DFT results

Bi3SbSe2Te4, neutral Te vacancy (next to 1 Bi and 2 Sb) in a sheet, 20-atom cell by PBEsol => thickness excluding van der Waals radii 7.278 Å, average outward displacement of the defect's nearest neighbors -0.071 Å, maximum host-atom displacement Δr$_{max}$ 0.216 Å